DFT results

Ag diffusion along the coincidence interface of Ru(0001) with Ti-terminated TiN(111), matched at 16:13 surface cells, rotated by 13.9°, TiN strained by 0.3% and 0.3%; RPBE (remark: the same calculation in r2SCAN missed its lab check; an idealized interface); energy penalty for substitutional occupancy by Ag relative to its most stable state there: 0.00 eV; energy of the Ag_Ru–v_Ru pair above the most favourable Ag configuration there: 1.28 eV